Computed values

crystal, space group, system, theory, remark, result
pristine molybdenum (110) substrate, -, "C atom (bonded to 3 C and Ru; C-C 1.43 to 1.50 Å, C-Ru 2.16 Å) of intact adsorbed (2,4-dimethylpentadienyl)(ethylcyclopentadienyl)ruthenium, 0.89 nm⁻² coverage", r2SCAN ΔSCF on r2SCAN+rVV10 geometries, "not checked against measurements; partly dissociated, with a bond stretched by over 18%", "core-level C 1s binding-energy shift (relative to C bonded to 3 C and Ru in gaseous Ru(EtCp)(dmpd), 1.42, 1.43, 1.50 and 2.23 Å from its heavy neighbours, after adding the adsorbate-free surface's work function) -0.99 eV; initial-state part of the C 1s shift (relative to C bonded to 3 C and Ru in gaseous Ru(EtCp)(dmpd), 1.42, 1.43, 1.50 and 2.23 Å from its heavy neighbours, after adding the adsorbate-free surface's work function) 1.11 eV; final-state (screening) part of the C 1s shift (relative to C bonded to 3 C and Ru in gaseous Ru(EtCp)(dmpd), 1.42, 1.43, 1.50 and 2.23 Å from its heavy neighbours, after adding the adsorbate-free surface's work function) -2.10 eV"
Ga interstitial in a-AlN, -, "charge state +2, EF at midgap, averaged over the lowest-energy site of each cell", r2SCAN+rVV10 on r2SCAN geometries, not checked against measurements; a learned potential made the glass; charge or spin leaves the guest in some cells, dissolution energy relative to bulk Ga 2.24 eV; formation energy with μ_Ga set to the energy of an isolated Ga atom -0.79 eV
an extra In atom in amorphous Al2O3, -, "charge +2, Fermi level at mid-gap, mean over cells' lowest sites", r2SCAN+rVV10 on r2SCAN geometries, not checked against measurements; a learned potential made the glass, dissolution energy relative to bulk In 2.06 eV; formation energy with μ_In set to the energy of an isolated In atom -0.59 eV
"amorphous mixed oxide of indium, gallium and zinc in the atomic proportions 4:1:1", -, metal with a share of the trapped electrons at an O vacancy (charge 0), LAK ΔSCF on r2SCAN geometries, not checked against measurements; a learned potential made the glass; some sites aren't minima in HSE06, "ΔEB(Ga 2p) relative to the Ga average in the defect-free film (mean of 5 sites where the atom is Ga) -0.30 eV; ΔEB(Ga 2p) relative to the Ga average in the defect-free film (minimum of 5 Ga sites) -0.42 eV; Ga 2p core-level shift (CLS) from the mean Ga 2p BE of the defect-free film, maximum across the 5 sites that are Ga -0.15 eV; Ga 2p binding energy shift scatter (1σ, 5 sites where the selected atom is Ga) 0.12 eV"
gas-phase negative ion formation via e⁻ + SbBr₂ → SbBr + Br⁻, -, -, B2GP-PLYP-D3(BJ)//ωB97X-D3(BJ), not checked against measurements, "Eth (thermochemical, 0 K) -0.58 eV"
"Gd-doped, O-deficient tetragonal Hf₀.₅Zr₀.₅O₂ (P42/nmc) with Gd on 12.5% of cation sites and compensating vacancies on 3.12% of O sites", -, "epitaxial constraint: polar phase (111), biaxial strain -2%, orientation of lowest energy for this phase, 1 SQS, Hf₁₄Zr₁₄Gd₄O₆₂", r2SCAN+rVV10, "the tetragonal cell is distorted, and is tetragonal only on average; nearer to cubic than to tetragonal", cell volume per cation 33.50 Å3; half the trace of the in-plane stress tensor (tensile positive) -3.4 GPa
rocksalt-structured ZnO with 4.17% of its cation sites taken by Li and 4.17% by Ga, -, "unstressed, disorder represented by a single Zn₄₄Li₂Ga₂O₄₈ quasirandom cell", r2SCAN+rVV10, -, cell volume per cation 19.13 Å3
reaction Rh(acac)(CO)2* → Rh(acac)(CO)* + CO* on Rh(111) precovered with 10.2 O per nm², -, "1.57 nm² cell, acac: acetylacetonate", r2SCAN+rVV10//rev-vdW-DF2, the same calculation in rev-vdW-DF2 missed its lab check on clean surfaces' barriers; DFT didn't follow the whole path; the slab's lower magnetic state isn't used; it binds differently on the clean surface, "transition-state energy relative to that on the clean surface, both referenced to the gas phase 2.50 eV"
gas-phase dissociation SiF2(OEt) → SiF(OEt) + F, -, -, B2GP-PLYP-D3(BJ)//ωB97X-D3(BJ), not checked against measurements, bond cleavage energy at 0 K 4.51 eV
the reaction CH3CH2CH3* → CH3CH2CH2* + H* on Ir(111), -, -, rev-vdW-DF2, not checked against measurements, reaction energy with each species adsorbed separately -0.08 eV
non-crystalline Ga-Zn oxide of metal composition Ga:Zn = 2:1, -, "O atom (bonded to 2 Ga at 1.84 to 1.89 Å), quenched, defect-free, sample ID 2", LAK on r2SCAN geometries, such values missed their lab check; a learned potential made the glass, ¹⁷O QCC (C_Q) 4.31 MHz
the gas-phase dissociative ionization e⁻ + FeOCl2 → FeCl2 + O⁺ + 2 e⁻, -, -, CCSD(T)//ωB97X-D3(BJ), not checked against measurements; a large triples correction, "Eth (thermochemical, 0 K) 15.92 eV"
underdense amorphous InGaZnO₄ of density 4.75 g/cm³, -, "Ga atom (neighbours O at 1.84, 1.85, 1.85 and 1.91 Å; nearest metal Ga at 3.06 Å; 4.77 Å from the defect) at an O vacancy (charge +1; the missing O was bonded to 1 In and 1 Ga; nearest metals Ga at 1.9 Å, In at 1.9 Å, In at 3.2 Å, Zn at 3.5 Å and Zn at 3.9 Å)", r2SCAN, not checked against measurements; a learned potential made the glass; this method's Ga and In couplings were 30 to 70% too small in two measured radicals; the isotropic part lacks core polarization; this form is never the stable one in HSE06, isotropic hyperfine coupling a_iso of gallium-69 18.2 MHz; ⁶⁹Ga principal HFCC (smallest in magnitude) 15.6 MHz; intermediate-magnitude principal component of the gallium-69 hyperfine interaction 16.0 MHz; principal ⁶⁹Ga HFCC (largest in magnitude) 23.0 MHz
clean (0001) surface of ruthenium, -, "(1-ethyl-1,4-cyclohexadiene)(ethylbenzene)ruthenium adsorbed on a full inhibitor layer of bis(dimethylamino)dimethylsilane (bound by SiMe2(NMe2)2 → SiC6H17N2* + ½ H2; 1.9 per nm²), 1.57 nm² surface unit cell", transition-state theory on optB88-vdW//r2SCAN+rVV10, not checked against measurements; with estimated vibrations, "activation energy for molecular desorption from the Arrhenius equation at 250 °C 0.87 eV; lg(k_des/s⁻¹), molecular desorption, T = 150 °C 8.8; lg(k_des/s⁻¹), molecular desorption, T = 250 °C 10.8; lg(k_des/s⁻¹), molecular desorption, T = 350 °C 12.1"
a-Ta₂O₅ with a surface OH coverage of 4.7 per nm², -, "reaction [C2H3O2]H* + Ru(EtCp)2 → [C2H3O2]Ru(EtCp)* + EtCpH (Ru(EtCp)2 = bis(ethylcyclopentadienyl)ruthenium) at a full inhibitor layer of acetic acid (bound by AcOH + OH* → C2H3O2* + H2O; 3.9 per nm²), 1.27 nm² surface unit cell", optB88-vdW//r2SCAN+rVV10, not checked against measurements; one patch of a glass that a learned potential made; the reference layer relaxed to a lower form; the slab has a lower form, ETS relative to the separated reactants 0.37 eV; transition-state energy relative to the adsorbed state 1.45 eV; E(adsorbed products) − E(separated reactants) -0.18 eV; net reaction energy with reactants and products at infinite separation 0.78 eV
corundum-type gallium oxide, -, "Sn_Ga, chemical potentials referenced to the elemental phases", HSE06, not checked against measurements, E_form (EF at midgap) 0.54 eV; defect charge state q (EF at midgap) 1 e; defect formation energy at the valence band maximum (q = +1) -1.78 eV
pair of neutral Ca and Te atoms in vacuum, -, "lowest electronic state found, relative to the separated-atom limit", scalar-relativistic PBE0, not checked against measurements, interaction energy at a separation of 1.2 Å 84.11 eV; interaction energy at a separation of 1.3 Å 57.47 eV; interaction energy at a separation of 1.4 Å 39.43 eV; interaction energy at a separation of 1.5 Å 27.13 eV; interaction energy at a separation of 1.6 Å 18.67 eV; interaction energy at a separation of 1.8 Å 7.882 eV
a-SiO₂ with a surface OH coverage of 4.1 per nm², -, "reaction O-[C3H9Si]* + Ru(EtCp)2 → O-Ru(EtCp)* + [C3H9Si]EtCp (Ru(EtCp)2 = bis(ethylcyclopentadienyl)ruthenium) at a full inhibitor layer of hexamethyldisilazane (bound by SiMe3(NHSiMe3) + H* → SiC3H9* + SiC3H11N; 2.8 per nm²), less one molecule per cell,, 1.45 nm² surface unit cell", ωB97M-V//r2SCAN+rVV10, not checked against measurements; one patch of a glass that a learned potential made; the separated products may be too high; the slab has a lower form, net reaction energy with reactants and products at infinite separation 3.63 eV
pseudomorphic W on Ag(100), -, -, r2SCAN+rVV10, -, biaxial coherency strain relative to the film's own unstrained body-centered cubic (100) plane (positive in tension) -8.8 %; lattice mismatch strain of the film against fcc (100) at the same volume per atom (positive if the film is stretched) 2.4 %
"amorphous mixed oxide of indium, gallium and zinc in the atomic proportions 2:1:2", -, "O atom (bonded to 1 In and 2 Ga; 3.10 Å from the defect) at interstitial H (charge -1; as H on metal; nearest metals Ga at 1.7 Å, In at 1.9 Å, In at 3.0 Å, Ga at 3.0 Å and In at 3.2 Å)", r2SCAN, such values missed their lab check; a learned potential made the glass; usually not the lowest form at this charge, ¹⁷O QCC (C_Q) 4.79 MHz; EFG asymmetry parameter η 0.62
reaction RuCp2* → Ru(Cp)* + (Cp)* on Ru/Si-terminated CsCl-type RuSi(110), -, -, r2SCAN+rVV10//rev-vdW-DF2, the same calculation in rev-vdW-DF2 missed its lab check; the saddle is mainly another motion than the bond's breaking, activation energy (Ea) relative to the adsorbed reactant state 2.26 eV; transition-state energy relative to the gas-phase reactant 1.52 eV
SiBr₂* on Si-terminated C54-TiSi₂(111) precovered with 17.6 Si*/nm², -, 1.36 nm² surface supercell, RPBE//rev-vdW-DF2, the same calculation in rev-vdW-DF2 missed its lab check on clean surfaces; the surface itself rearranges; the layer rearranges into a lower form than its reference; the layer has a lower arrangement that the search missed; the search may have missed a lower arrangement of the layer, adsorption energy ΔE_ads (exothermic negative) -2.26 eV
"AlMe3 adsorbed on fluorinated rutile TiO2(110), with 5.2 terminal F and 5.2 bridging F per nm²", -, "non-dissociative adsorption, θ = 0.87 nm⁻²", rev-vdW-DF2//r2SCAN+rVV10, "not checked against measurements; the gap nearly closes, so it's sensitive to the cell and method; depends on the slab's thickness; counts from the monomer, though the vapour can be largely dimers; the surface is metastable, as it has a lower form; at best metastable, as a reacted form is lower in r2SCAN+rVV10", adsorbate binding energy Eb (more negative = stronger binding) -0.36 eV
CaAu₄Cd₂, "I4/mmm, tetragonal", relaxed using the r2SCAN functional, r2SCAN + SOC + Boltzmann transport with a constant mean free path, not checked against measurements, "transverse Lorentz-force magnetoresistance Δρ/ρ (mean over three axes, B × MFP = 100 T nm) 3.2 %; transverse Lorentz-force magnetoresistance Δρ/ρ (mean over three axes, B × MFP = 1000 T nm) 66 %; orbital Δρ/ρ (B ∥ I, three-axis average, Bℓ = 100 T nm) 1.8 %; orbital Δρ/ρ (B ∥ I, three-axis average, Bℓ = 1000 T nm) 24 %"
gas-phase dissociation VO(OiPr) → VO + OiPr, -, -, CCSD(T)//ωB97X-D3(BJ), not checked against measurements; some of this molecule's thresholds have a large triples correction, bond cleavage energy at 0 K 4.22 eV
gas-phase dissociative ionization e⁻ + NHtBu → NtBu + H⁺ + 2 e⁻, -, parent molecule: tert-butylaminyl radical, r2SCAN-D4//ωB97X-D3(BJ), not checked against measurements, "Eth (thermochemical, 0 K) 17.18 eV"
"SiH₂I₂_ad → SiH₂I_ad + I_ad on IrSi (011) (Si-terminated, axes b < a < c)", -, -, RPBE//rev-vdW-DF2, it probably has a faster way to split; the saddle is mainly another motion than the bond's breaking; further bonds break past the saddle, transition-state energy relative to the gas-phase reactant 0.37 eV
amorphous Al2O3 with 7.2 OH per nm², -, "reaction O-H* + Ru(cymene)(chd) → O-Ru(chd)(cymene·H)* (Ru(cymene)(chd) = (1,3-cyclohexadiene)(p-cymene)ruthenium), 1.11 nm² cell", HSE06-D3(BJ)//r2SCAN+rVV10, "r2SCAN+rVV10 missed its lab check on barriers; a lower path may exist; an approximate top, which may be no true saddle; crowded by its periodic images; one patch of a glass that a learned potential made; the slab has a lower form", ETS relative to the separated reactants 0.90 eV
β-Si3N4, P63/m, "As on N's site, charge -3, spin 1/2, on the N site with 3 Si at a mean 1.74 Å, about C1 symmetry, nucleus: Si with 3 N at 1.86 to 1.88 Å, 2.67 Å from the atom with the most spin", DD-PBE0 on HSE06 geometries, this charge is never the stable one; the isotropic part lacks core polarization, isotropic ²⁹Si hyperfine parameter A_iso 37.8 MHz; b(²⁹Si) (A∥ = a + 2b) -13.5 MHz
Si (silicon), -, "Te_Si, spin state with total moment 0 μB for defect charge +2 and 1 μB for defect charge +1", HSE06, such values missed their lab check, "PL FWHM (0 K, electron capture, initial charge +2) 0.07 eV; emission bandwidth at 0 K for hole capture by a center of charge +1 0.08 eV"
wet-etch step in which aqueous OH⁻ breaks the Si-Sn bond of the SiGeSn cluster model SiF₃-SnH₃, -, "associative pathway, 3 additional explicit waters, etchant concentration 1 mol/L", ωB97M-V/SMD//B3LYP-D4, this method missed its lab check, "Gibbs energy of the fourth intermediate relative to the separated reactants (with the bond broken and a new group on the center, 25 °C) -66.0 kJ/mol; Gibbs free energy of TS5 (H transfer) relative to the separated reactants at 25 °C -61.9 kJ mol⁻¹; Gibbs free energy change from the separated reactants to the product complex at 25 °C -164.2 kJ mol⁻¹"
pair of neutral Ni and Ag atoms in vacuum, -, "vs. Ecm, classical scattering on the repulsive part of V(r), lowest state found", scalar-relativistic r2SCAN, not checked against measurements, transport cross-section σtr at E = 100 eV 4.14 Å²; transport cross-section σtr at E = 300 eV 2.59 Å²; transport cross-section σtr at E = 1000 eV 1.42 Å²; transport cross-section σtr at E = 3000 eV 0.776 Å²